{"formula": "initially bare Si(111), with adatoms and rest atoms (2×2), then modified (added H: 1.3 per nm²)", "case": "recoil ejection of SiH from the surface, kick along the outward normal to the group SiH as a whole, which has 3 Si-Si bonds to the surface and whose Si lies 1.49 Å below the highest atom, 1.54 nm² cell at 0 K, one trajectory after a recoil of 9.114 eV", "xc": "r2SCAN molecular dynamics", "restoring force on the SiH group at t = 96.69 fs [eV/Å]": 0.29}
{"formula": "GaN", "case": "Ru atom occupying a Ga lattice site, charge -1, spin 2, about Cs symmetry, nucleus: Ru with 4 N at 2.13 to 2.16 Å, part of the defect and with the most spin", "xc": "HSE06", "remark": "not checked against measurements; the ground state is unsure", "¹⁰¹Ru quadrupole coupling constant CQ [MHz]": 228, "asymmetry parameter η": 0.02}
{"formula": "Si3N4/GaN(1-100) interface with a nearby nitrogen vacancy", "case": "d = 3.5 Å from interface 2 into a-Si3N4, local coordination 3 × Si", "xc": "r2SCAN", "remark": "one site in one model; one charge is only metastable; the same calculation in HSE06 missed its lab check", "thermodynamic charge transition level ε(+1/0) referenced to the GaN valence band maximum [eV]": 2.90}
{"formula": "Pt adatom at a close-packed V(110) step", "xc": "r2SCAN+rVV10", "energy change on moving from the terrace to the foot of the step [eV]": -0.395}